Calculated properties

Ag2Au3Zn3 (space group Immm, orthorhombic) by PBEsol -> shear modulus 28 GPa, Young's modulus 78 GPa
CaCoTi(PO4)3 (space group R3c, rhombohedral) by r2SCAN+U -> density 3.14 g/cm³, energy above competing phases 22 meV/atom
CrTi3Te6 (space group C2/m, monoclinic) by r²SCAN -> shear modulus 25 GPa, Young's modulus 62 GPa
Sc3TlB(110) slab (space group Pm-3m, cubic) by r²SCAN -> surface energy 1.54 J/m2
As2TeSe2 (space group C2/m, monoclinic) by r²SCAN -> density 5.24 g/cm³, energy above competing phases 14 meV/atom, cohesive energy 2.70 eV/atom
Mg2SnS4 (space group Pnma) by HSE06 with spin-orbit coupling where it matters, over all directions -> mean electron mass 0.47 m_e
ScGaO3 (space group Pnma, orthorhombic) by r2SCAN's bands fitted to HSE06's (with spin-orbit coupling) -> band gap of the bands used, in HSE06 with spin-orbit coupling 6.22 eV
SrMgB2O5 (space group P2_1/c, monoclinic) by r²SCAN -> electronic permittivity 2.76, lowest optical vibration at Γ 70 cm⁻¹, highest vibration at Γ, with the longitudinal shift 1484 cm⁻¹, mean frequency of the polar vibrations 175 cm⁻¹